single Cl atom inserted into amorphous Ru₈₀P₂₀, averaged over structural models by DFT-r2SCAN (remark: not checked against measurements; a learned potential made the glass) → zero-point correction to the activation energy of permeation (from Cl2 gas) 0.03 eV
single Ar atom inserted into amorphous Ta₃₆Si₁₄N₅₀, averaged over structural models by DFT-r2SCAN (remark: not checked against measurements; one hop may have a higher saddle; the chain of hops may not join up in DFT; leaves out a cell with no converged saddle; a learned potential made the glass) → zero-point correction to the activation energy of permeation (from Ar gas) 0.04 eV
single F atom inserted into amorphous Ru₃₇Ta₃₇N₂₆, averaged over structural models by DFT-r2SCAN (remark: not checked against measurements; a learned potential made the glass) → zero-point correction to the activation energy of permeation (from F2 gas) 0.02 eV